Computed values

Within PET-OMat-S (machine-learned potential), Ba1 Cu1 H3 [Pm3̄m, cubic] is found to have an energy of formation of -0.28 eV/atom.

O6 Pb2 Ti1 Zr1 [Pmm2, orthorhombic] (biaxially strained by +2.4% in the (001) plane) was studied in PBE, where its lattice constant a equals 4.122 Å, its lattice constant b equals 8.162 Å, its lattice constant c equals 4.274 Å, its density equals 7.502 g/cm³, its mean distance to the nearest neighbour equals 2.055 Å and its shortest distance from Pb to its first shell of neighbours equals 2.483 Å.

Within PBE, Cs2Mn3GeP4 [C222] is found to have a volume of 23.5 Å³/atom.

Within LDA, MgSiO2I2 [Pmm2] is found to have an energy of formation of -2.00 eV/atom.